DFT results

With transition-state theory on optB88-vdW//r²SCAN+rVV10, we obtain for the reaction RuCpEt(CO)2 → Ru(C5H5)Et(CO)* + CO* (RuCpEt(CO)2 = dicarbonyl(cyclopentadienyl)(ethyl)ruthenium) at a full inhibitor layer of aniline (bound by aniline → C6H6N* + ½ H2; 1.9 per nm²), less one molecule per cell, on Ru (0001), bare (1.57 nm² cell, gas at 10 Pa) (remark: not checked against measurements; with estimated vibrations) a log10 of the net rate per site in s⁻¹, ignoring competing reactions (150 °C) of 4.2, a log10 of the net rate per site in s⁻¹, ignoring competing reactions (250 °C) of 4.1 and a log10 of the net rate per site in s⁻¹, ignoring competing reactions (350 °C) of 3.8. With transition-state theory on rev-vdW-DF2//r²SCAN+rVV10, we obtain for the reaction Mo(CO)6 → Mo(CO)5* + CO* at a full inhibitor layer of 1-octanethiol (bound by OctSH → C8H17S* + ½ H2; 5.9 per nm²), less one molecule per cell, on Mo (110), bare (1.54 nm² cell, gas at 10 Pa) (remark: not checked against measurements; from a constrained structure, not a true saddle; the final products' energy is unknown; the reference layer relaxed to a lower form; the top may be a constrained point on the way into the layer; with estimated vibrations) a log10 of the net rate per site in s⁻¹, ignoring competing reactions (150 °C) of -48.9, a log10 of the net rate per site in s⁻¹, ignoring competing reactions (250 °C) of -39.7 and a log10 of the net rate per site in s⁻¹, ignoring competing reactions (350 °C) of -33.4. Calculations on the reaction Si-H* + MoO2Cl2 → Si-MoO2Cl* + HCl on 4H-SiC(0001), with one H on each top Si atom (0.98 nm² cell, gas at 10 Pa) with transition-state theory on ωB97M-V//r²SCAN+rVV10 (remark: r2SCAN+rVV10 missed its lab check on sticking probabilities; a lower path may exist; on the hexagonally stacked one of this polytype's two terraces; with estimated vibrations) yield a log10 of the net rate per site in s⁻¹, ignoring competing reactions (150 °C) of -30.3, a log10 of the net rate per site in s⁻¹, ignoring competing reactions (250 °C) of -24.7, a log10 of the net rate per site in s⁻¹, ignoring competing reactions (350 °C) of -20.8 and a log10 of the net rate per site in s⁻¹, ignoring competing reactions (450 °C) of -18.0. With transition-state theory on ωB97M-V//r²SCAN+rVV10, we obtain for the reaction [C5H9O2]* + Ru(EtCp)2 → EtCp* + [C5H9O2]Ru(EtCp) (Ru(EtCp)2 = bis(ethylcyclopentadienyl)ruthenium) at a full inhibitor layer of pivalic acid (bound by tBuCOOH + NH2* → C5H9O2* + NH3; 3.4 per nm²), less one molecule per cell, on amorphous Si3N4 with surface densities of 4.3 NH2 and 4.3 NH per nm² (1.16 nm² cell, gas at 10 Pa) (remark: not checked against measurements; from a constrained structure, not a true saddle; its edge-sharing tetrahedra may be unusually reactive; one patch of a glass that a learned potential made; the final products' energy is unknown; the slab has a lower form; with estimated vibrations) a log10 of the net rate per site in s⁻¹, ignoring competing reactions (150 °C) of -66.3, a log10 of the net rate per site in s⁻¹, ignoring competing reactions (250 °C) of -53.9 and a log10 of the net rate per site in s⁻¹, ignoring competing reactions (350 °C) of -45.5.